{"formula": "HfO2", "sg": "P42/nmc", "case": "interstitial Mo", "xc": "G0W0 from r2SCAN + r2SCAN relaxation energies", "remark": "a lower state may be missing; less sure for a partly filled d or f shell; a charge may not be stable; the host's gap may be too narrow; not converged with the cell's size; not checked against measurements", "(2+/1+) thermodynamic transition level above the valence band edge [eV]": 4.63, "(1+/0) thermodynamic transition level above the valence band edge [eV]": 4.73}